Calculated properties

At the DFT-PBE level, InAlO3 (C2/m) (at 6 GPa) shows a mean atomic volume of 11.7 Å3/atom.
At the DFT-PBEsol level, Ga3AlSb4 (Pm) shows a mean atomic volume of 28.7 Å3/atom.